DFT results

| Compound | Space group | Case | Functional | Remark | Near-Fermi-level density of states (DOS, window half-width ≈ 0.2 eV) [states/eV per atom] |
|---|---|---|---|---|---|
| MnRh₃Zr₄ (110) surface | P4/mmm, #123 | 6.8 Å thick film | DFT (PBEsol) | doubtful | 0.915 |